Simulation summary

With MACE-MPA-0 (machine-learned potential), we obtain for I substituting for Te in Cu2HgGeSe2Te2 in C2 (1 in 8) a substitution energy of 0.12 eV.

Calculations on a neutral C vacancy (site 2 of 2) in Sc3TaNb2C6 in C2/m (36-atom cell) with HSE06 hybrid DFT yield a density of states within about 0.4 eV of the Fermi level of 0.152 states/eV per atom.

With r2SCAN+D3(BJ)-ATM, we obtain for triclinic Cl7 K4 Rb2 Se1 Tl2 in P1 (pair in the middle configuration) (remark: doubtful: it includes the strain energy of another functional's geometry) an interaction energy of the pair (negative for attraction) of -1.167 eV.

With DFT (PBEsol), we obtain for GaB4As2P2Sb in P1 a hole mass (harmonic mean over directions) of 0.253 m_e and an energy of mixing from GaB4P4Sb and GaB4As4Sb in the I-4 structure of 2.516 meV/atom.

With r2SCAN meta-GGA, we obtain for the neutral Se vacancy (VSe) (next to 1 Cd and 3 Hg) in rhombohedral Cd2 Hg2 S1 Se3 in R3m (32 atoms/cell) a mean outward shift of the defect site's first shell of neighbours of -0.356 Å and a largest shift of a host atom of 0.651 Å.

Calculations on rhombohedral Cu7 Nb6 in R$\bar{3}$m with HISS yield a theoretical band gap of 0.00 eV.

Calculations on the (100) surface plane of tetragonal Ga3 La1 Pt1 in I4mm (10.8 Å slab) with r2SCAN+SOC yield a theoretical band gap of 0.00 eV.

With GAM, we obtain for the (100) surface plane of tetragonal Co1 Sn2 in I4/mcm (6.3 Å slab) a work function of 3.99 eV.

With DFT (PBEsol), we obtain for the (10$\bar{1}$0) surface plane of hexagonal Ni2 W1 in P6/mmm (7.0 Å slab) a work function of 5.01 eV.

With evGW0@r2SCAN, we obtain for beta-tridymite SiO$_{2}$ in P6$_{3}$/mmc a theoretical band gap of 8.90 eV. Measurements on SiO2 (amorphous, fused silica) find a band gap of 9.0 eV (298 K).

With DFT (PBEsol), we obtain for monoclinic Pb4 S2 Se1 Sn4 Te5 in P2/m an energy of mixing from Pb2Sn2SSe3 and Pb2Sn2STe3 in the R-3m structure of 5.288 meV/atom.

Calculations on tetragonal As2 Mg1 Zr2 in P4/mbm with HSE12 yield a density of states within about 0.4 eV of the Fermi level of 0.244 states/eV per atom.